Computed values

At the DFT (LDA) level, the (100) surface of Ag-In compound Ag₂In₅ (C2/m) (10.0 Å film) (remark: doubtful: the cells may differ in a second way, such as a distortion that only some of them made, so their differences needn't come from the stated change) shows a workfunction of 4.1 eV.

At the optB88-vdW level, the (010) surface of hafnium platinum silicide (HfPtSi₂) (Pmc2₁) (13.6 Å film) shows a workfunction of 3.7 eV.

According to DFT-r2SCAN, a 2D form of hafnium vanadium sulfide (HfVS₄) (C2/m) (1 layer) has a workfunction of 6.1 eV.

According to DFT-r2SCAN, a film with its surfaces parallel to the (100) planes of K-Mg-Bi compound KMgBi (about 7 Å thick (on the ordered crystal's own axes), with Hg for the outermost K) has a workfunction of 4.4 eV.

According to PW91, the (100) surface of lanthanum nickel germanide (LaNi₂Ge₂) (I4/mmm) (8.3 Å film) has a workfunction of 3.7 eV.

According to DFT-PBEsol, the (112̄0) surface of WSiC₂ (P6₃mc) (7.7 Å film) has a workfunction of 4.7 eV.

At the DFT-PBEsol level, the (101) surface of tetragonal Fe₂B (I4/mcm) (4.8 Å film) shows a workfunction of 4.4 eV. Experiment gives Fe2B (I4/mcm) a work function of 3.3 eV.

At the rVV10 level, a 2D form of vulcanite CuTe (1 layer) (remark: doubtful) shows a workfunction of 4.7 eV.

At the BLYP level, the (110) surface of L10 FePd (P4/mmm) (7.6 Å film) shows a workfunction of 4.0 eV.

At the DFT-r2SCAN level, the (110) surface of ordered MnGa₀.₅Al₀.₅ (Pmmm) (10.9 Å film) shows a workfunction of 4.6 eV.

According to DFT-PBEsol, the (110) surface of Nb-Ru-Al compound NbRu₂Al (P4/mmm) (8.8 Å film) has a workfunction of 4.4 eV.

At the DFT-r2SCAN level, the (112̄0) surface of alpha-Tl (10.3 Å film) shows a workfunction of 3.7 eV. In experiments on Tl (P63/mmc), the work function is 4.02 eV.